Simulation summary

Si at the [1-10]-tilt Σ11 (332) symmetric grain boundary in fcc Cu, GB solute coverage = 0.83 atoms nm⁻² by RPBE (remark: the same calculation in r2SCAN missed its lab check) → segregation energy at the most favorable segregation site, referenced to the lowest-energy bulk Cu site (negative means segregation is favorable) -0.21 eV